| Crystal | Symmetry | Case | Theory | Result |
|---|---|---|---|---|
| Sr5CaO6 | C2/m | -2% biaxial strain in the (010) plane | DFT-HSE06 | maximum distance from O to its first-shell neighbors 2.620 Å; relative change in the (010) interplanar spacing 1.290 % |
| monoclinic InNbP2O8 | C2/m, #12 | pressurized to 6 GPa | DFT-HSE06 | maximum distance from O to its first-shell neighbors 1.549 Å; volume strain ε_V -17.38 % |